First-principles data

When vacant N site near the boundary between SiO2 and GaN(1-100) (3.3 Å into the GaN from interface 1, at a site bonded to 4 Ga) is calculated with HSE06 hybrid DFT (remark: one site in one model; this method missed its lab check; includes rebonding), the optical (vertical) defect level for charge 0 → -1, referenced to the valence band edge of GaN is 3.94 eV, the structural relaxation energy after vertical charging, q = 0 to q = -1 is 0.88 eV, the optical (vertical) defect level for charge -1 → 0, referenced to the valence band edge of GaN is 1.40 eV, the structural relaxation energy after vertical charging, q = -1 to q = 0 is 1.66 eV and the configuration coordinate displacement ΔQ for the 0/-1 transition is 9.0 amu^½ Å.
When V_Ga near the interface of pseudomorphic Al0.25Ga0.75N on GaN(0001) (3.5 Å into the Al0.25Ga0.75N from interface 2, the N face, (000-1), of GaN against Al0.25Ga0.75N, at a site bonded to 4 N) is calculated with HSE06 hybrid DFT (remark: one site in one model; a metastable level; a broken-symmetry spin state; this method missed its lab check), the optical (vertical) defect level for charge +1 → 0, referenced to the valence band edge of GaN is 0.99 eV, the structural relaxation energy after vertical charging, q = +1 to q = 0 is 0.37 eV, the optical (vertical) defect level for charge 0 → +1, referenced to the valence band edge of GaN is 0.27 eV, the structural relaxation energy after vertical charging, q = 0 to q = +1 is 0.36 eV and the configuration coordinate displacement ΔQ for the +1/0 transition is 1.4 amu^½ Å.